Calculated properties

[RPBE] HfSi2 (Cmcm), hafnium vacancy (remark: the same calculation in r2SCAN missed its lab check on diffusion in compounds; a lower path may exist): migration energy along a = 5.33 eV, activation energy for diffusion along a (formation + migration), stoichiometric crystal at 300 °C = 5.89 eV, migration barrier along b = 5.88 eV, Qb (formation plus migration), stoichiometric composition at 300 °C = 6.45 eV, migration energy along the c axis = 5.12 eV, activation energy for diffusion along c (formation + migration), stoichiometric crystal at 300 °C = 5.69 eV